Calculated properties

NiVTe2 (P-3m1, No. 164)
functional: r²SCAN
E_form: -0.3 eV atom⁻¹

CuNb3O8 (P21/c)
functional: GGA-PBEsol
E_form: -2.4 eV atom⁻¹

CaAg8Zn15Al8O32 (I-4)
functional: r2SCANh
E_form: -1.9 eV atom⁻¹

PbMg11Zn24O36 (Fmm2, No. 42)
functional: r2SCANh
E_form: -2.0 eV atom⁻¹

ZrSiO4 (I41/amd)
functional: r2SCAN0
E_form: -3.5 eV atom⁻¹
lab value: formation enthalpy -486.4 kcal/mol, or -3.515 eV/atom (tetragonal, 298 K)

YNi9Si3 (C2/m)
functional: r²SCAN
E_form: -0.5 eV atom⁻¹

Ni3TeO6-type Mn2FeWO6
functional: r²SCAN
E_form: -2.0 eV atom⁻¹

Ti2TcCo (Fm-3m)
functional: r²SCAN
E_form: -0.5 eV atom⁻¹